DFT results

HSE06-D3(BJ)//r2SCAN+rVV10 gives MoO2Cl2 adsorbed on a full inhibitor layer of trimethoxy(propyl)silane (bound by Si(nPr)(OMe)3 + H* → SiC5H13O2* + CH4O; 0.7 per nm²) on SiOCH model surface of methylated a-SiO2 (2.8 Si-CH3/nm², 1.4 OH/nm²) (1.45 nm² periodic slab model) (remark: not checked against measurements; one patch of a glass that a learned potential made; the slab may have a lower form) a molecular adsorption energy (negative if bound) of -0.55 eV.
r2SCAN+rVV10 gives aniline adsorbed on Co(0001) slab carrying a complete H adlayer in the fcc hollows (0.84 nm² periodic slab model) (remark: not checked against measurements) a molecular adsorption energy (negative if bound) of -0.71 eV.
rev-vdW-DF2//r2SCAN+rVV10 gives bis(ethylcyclopentadienyl)ruthenium adsorbed on a full inhibitor layer of bis(dimethylamino)dimethylsilane (bound by SiMe2(NMe2)2 → SiC4H12N* + C2H6N*; 1.3 per nm²), less one molecule per cell, on clean W(110) surface (1.48 nm² periodic slab model) (remark: not checked against measurements) a molecular adsorption energy (negative if bound) of -2.83 eV.
optB88-vdW//r2SCAN+rVV10 predicts that TiCl4 adsorbed on a full inhibitor layer of aniline (bound by aniline → C6H6N* + ½ H2; 1.9 per nm²) on clean Ru(0001) surface (1.57 nm² periodic slab model) (remark: not checked against measurements) has a molecular adsorption energy (negative if bound) of -2.26 eV.